First-principles data

the reaction NiCl2* + Al* → AlCl* + NiCl* on Ni(111) by harmonic transition-state theory on r2SCAN+rVV10//rev-vdW-DF2 (remark: the same calculation in rev-vdW-DF2 missed its lab check on barriers; the saddle is only one stage's, and another may be higher; a lower minimum lies just before the saddle; DFT didn't follow the whole path) => log10 of the forward rate constant in s⁻¹ at 200 °C, per site at unit coverages 13.0, log10 of the forward rate constant in s⁻¹ at 300 °C, per site at unit coverages 13.1, log10 of the forward rate constant in s⁻¹ at 400 °C, per site at unit coverages 13.1
decomposition SiH₃CH₃* → CH₃* + SiH₃* at 0.6 iPr-dad nm⁻² precoverage on Ni/Si-terminated NiSi(111), 1.54 nm² cell, iPr-dad: 1,4-diisopropyl-1,4-diazabutadiene by harmonic transition-state theory on RPBE//rev-vdW-DF2 (remark: an adsorbed state may be short-lived; a lower path, on which other bonds change too, may exist; the reactant is unbound in this method, so this means little) => base-10 logarithm of the forward reaction rate constant in s⁻¹ at 200 °C -8.8, base-10 logarithm of the forward reaction rate constant in s⁻¹ at 300 °C -5.2, base-10 logarithm of the forward reaction rate constant in s⁻¹ at 400 °C -2.8